InGa2PAs2 in Imm2
functional: r²SCAN
theoretical band gap: 0.9 eV

CoIrCaSi2 in C2
functional: PBEsol+DMFT
largest screened d-shell local moment in the paramagnetic phase: 0.121 μ_B
largest instantaneous d-shell magnetic moment: 1.357 μ_B
quasi-particle mass in units of the bare band mass: 1.162

D022 InPd3
functional: HSE12s
θ_D from the mean sound velocity: 267.4 K

CBr4 phase II, at 6 GPa
functional: rVV10
remark: doubtful
directional harmonic mean hole mass ⟨1/m_h*⟩⁻¹: 0.982 m0